Simulation summary

β-Si3N4(0001) with 6.0 NH2 and 6.0 NH per nm², reaction N-H* + Si3H8 → N-SiH2(SiH3)* + SiH4 (first ligand exchange), 1.50 nm² cell by HSE06-D3(BJ)//r2SCAN+rVV10 → theoretical gap of the thin slab with its surface states (before the step) 4.14 eV, highest occupied level of the slab (before the step, relative to vacuum) -4.87 eV, lowest unoccupied level of the slab (before the step, relative to vacuum) -0.73 eV, theoretical gap of the thin slab with its surface states (after the step, with any gaseous product gone) 4.40 eV, highest occupied level of the slab (after the step, with any gaseous product gone, relative to vacuum) -5.24 eV, lowest unoccupied level of the slab (after the step, with any gaseous product gone, relative to vacuum) -0.84 eV
Si(110), with one H on each top Si atom, etch step (*Si)(*SiH)2SiBr + HBr(g) → (*SiH)2SiBr2 + *SiH (HBr breaking the Si-Si back bond), 1.25 nm² cell by HSE06-D3(BJ)//r2SCAN+rVV10 (remark: its k-points omit Γ, so the gap may be too wide) → theoretical gap of the thin slab with its surface states (before the step) 2.51 eV, highest occupied level of the slab (before the step, relative to vacuum) -5.71 eV, lowest unoccupied level of the slab (before the step, relative to vacuum) -3.20 eV, theoretical gap of the thin slab with its surface states (at the transition state) 1.99 eV, theoretical gap of the thin slab with its surface states (with the products adsorbed) 2.54 eV
hydroxylated α-cristobalite SiO2(101) (single silanols, 4.9 OH/nm²), reaction Ga-O-H* + SiCl4 → Ga-O-SiCl3* + HCl (next cycle's ligand exchange; following O-H* + GaMe3 → O-GaMe2* + CH4 and then O-GaMe2* + H2O → O-GaMe(OH)* + CH4 and then O-GaMe(OH)* + H2O → O-Ga(OH)2* + CH4; the grafted Ga is bonded to one O and one OH of the surface), cell area 1.63 nm² by HSE06-D3(BJ)//r2SCAN+rVV10 (remark: the starting surface has a lower form) → theoretical gap of the thin slab with its surface states (before the step) 7.14 eV, highest occupied level of the slab (before the step, relative to vacuum) -8.66 eV, lowest unoccupied level of the slab (before the step, relative to vacuum) -1.53 eV, theoretical gap of the thin slab with its surface states (after the step, with any gaseous product gone) 7.37 eV, highest occupied level of the slab (after the step, with any gaseous product gone, relative to vacuum) -9.01 eV, lowest unoccupied level of the slab (after the step, with any gaseous product gone, relative to vacuum) -1.63 eV
Cl-terminated Si0.5Ge0.5(100)-(2×1) with one Cl per dimer atom, etch step (*Si)2SiCl2 + HCl(g) → (*Si)SiCl3 + *SiH (HCl breaking the Si-Si back bond; once the site has reacted with 1 Cl2), silicon atom with starting bonds of 2.04 and 2.06 Å to chlorine and 2.33 and 2.33 Å to silicon, losing the 2.33 Å bond, 1.22 nm² simulation cell by HSE06-D3(BJ)//r2SCAN+rVV10 (remark: includes the strain of a crowded layer; its k-points omit Γ, so the gap may be too wide; one random arrangement of the alloy) → theoretical gap of the thin slab with its surface states (before the step) 1.84 eV, highest occupied level of the slab (before the step, relative to vacuum) -6.57 eV, lowest unoccupied level of the slab (before the step, relative to vacuum) -4.73 eV, theoretical gap of the thin slab with its surface states (at the transition state) 1.44 eV, theoretical gap of the thin slab with its surface states (with the products adsorbed) 2.05 eV